When an ordered monolayer of the sulfonic acid C10H5F17O3S (R-SO3H → RSO3* + H*, R = 1H,1H,2H,2H-perfluorodecyl, H* on a surface anion) on bare Ga2O3(010) in its β phase is calculated with BEEF-vdW on rev-vdW-DF2 geometries (remark: this kind of calculation missed its lab check), the packing density with the lowest energy per molecule (out of 1.46 and 2.91) is 1.46 molecules/nm².

When an ordered monolayer of the carboxylic acid C11H5F17O2 (R-COOH → RCOO* + ½ H2, R = 1H,1H,2H,2H-perfluorodecyl) on bare CoSi2(111), ending in a Si-Co-Si trilayer is calculated with r2SCAN+rVV10 on rev-vdW-DF2 geometries (remark: this kind of calculation missed its lab check), the packing density with the lowest energy per molecule (out of 2.34, 2.73 and 3.28) is 3.28 molecules/nm².

When an ordered monolayer of the carboxylic acid C12H24O2 (R-COOH → RCOO* + ½ H2, R = undecyl) on bare Rh(111) is calculated with r2SCAN+rVV10 on rev-vdW-DF2 geometries (remark: this kind of calculation missed its lab check), the packing density with the lowest energy per molecule (out of 4.02, 4.6 and 5.36) is 4.02 molecules/nm².

We ran BEEF-vdW on rev-vdW-DF2 geometries on an ordered monolayer of the phosphonic acid C11H25O4P (R-PO(OH)2 → RPO3H* + H*, R = 11-hydroxyundecyl, H* on a surface anion) on pristine GaN(10-10) (remark: this kind of calculation missed its lab check; at one density or more, protons moved, so the layer isn't quite the equation's product) and found that its packing density with the lowest energy per molecule (out of 2.43, 3.04 and 4.06) is 3.04 molecules/nm².